α-cristobalite SiO2(101) with 4.9 Q³ silanols/nm², O atom (in CHCl2HfO2; bonded to C and Hf; one of 2 alike) of the adsorbed product of the step O-HfCl3* + HCOOH → O-HfCl2(O2CH)* + HCl (earlier: HfCl4 binds at O-H and loses Cl as HCl), at a coverage of 0.61/nm² | HSE06 ΔSCF on r2SCAN+rVV10 geometries (remark: its lab check passed, but had no case like this; the product may have lower forms) | O 1s BE (vs. E_vac of the adsorbate-free surface, one-point calibration to experiment): 538.55 eV | ΔEB(O 1s) relative to the substrate line: 0.59 eV